DFT results

silver metaborate (Cc)
functional: an optimally tuned hybrid (PBE-based)
tuned amount of Fock exchange in the short range: 39.2 %
spread Ω of the Wannier function used in the optimal tuning: 0.76 Å²

Zn3MgO4 (Cm)
functional: an optimally tuned hybrid (PBE-based)
tuned amount of Fock exchange in the short range: 31.6 %
spread Ω of the Wannier function used in the optimal tuning: 0.87 Å²

cubic spinel zinc gallate
functional: an optimally tuned hybrid (PBE-based)
tuned amount of Fock exchange in the short range: 25.8 %
spread Ω of the Wannier function used in the optimal tuning: 1.21 Å²

Li7O2BrCl2 (I4/mmm)
functional: an optimally tuned hybrid (PBE-based)
tuned amount of Fock exchange in the short range: 32.4 %
spread Ω of the Wannier function used in the optimal tuning: 2.87 Å²

strontium pyroborate (P21/c)
functional: an optimally tuned hybrid (PBE-based)
tuned amount of Fock exchange in the short range: 35.0 %
spread Ω of the Wannier function used in the optimal tuning: 1.26 Å²

VCs3Se4 (I-43m)
functional: an optimally tuned hybrid (PBE-based)
tuned amount of Fock exchange in the short range: 32.2 %
spread Ω of the Wannier function used in the optimal tuning: 7.29 Å²

Ga3AsTe2Se (Cm)
functional: an optimally tuned hybrid (PBE-based)
tuned amount of Fock exchange in the short range: 33.2 %
spread Ω of the Wannier function used in the optimal tuning: 2.23 Å²

SnAg2Te2S (Cmc21)
functional: an optimally tuned hybrid (PBE-based)
tuned amount of Fock exchange in the short range: 31.4 %
spread Ω of the Wannier function used in the optimal tuning: 2.98 Å²